DFT results

W3TiS6Se2 (space group P3m1, trigonal)
functional: PBE+D3(BJ)
mean atomic volume: 18.1 Å³/atom

SrPbTi2O6 (space group P4/mmm, tetragonal), -3% (001) biaxial strain
functional: LDA
remark: doubtful
electron effective mass: 0.60 m_0

Pb2HfZrO6 (space group Fm-3m, cubic)
functional: SCAN
calculated energy band gap: 2.68 eV

Pb2AlNbO6 (space group Pmm2, orthorhombic)
functional: SevenNet-l3i5 (machine-learned potential)
lowest Γ-point phonon frequency excluding acoustic modes (imaginary reported as negative): -34.82 cm^-1